[r²SCAN] baddeleyite (ZrO2), fluorine replacing oxygen, charge +1, at a 3-fold site of O, C1 symmetry: average distance between the defect F atom and 2 neighboring Zr atoms = 2.183 Å, total magnetic moment (spin contribution) = 0 μB